DFT results

1. amorphous InGaZnO4, Ga atom (bonded to 4 O; to 5 O without the defect; 2.21 Å from the defect) at an O vacancy (charge 0; the missing O was bonded to 2 Ga and 1 Zn; nearest metals In at 2.1 Å, Zn at 2.1 Å, Ga at 2.2 Å, Ga at 2.9 Å and In at 3.2 Å): LAK on r2SCAN geometries (remark: such values missed their lab check; a learned potential made the glass; the sign means little, as η is near 1) ⁷¹Ga quadrupole coupling constant (C_Q) -9.2 MHz